Calculated properties

When SrGeO3 (Ia-3) is calculated with PBEsol, the modulus of rigidity is 57 GPa and the Young's modulus is 147 GPa.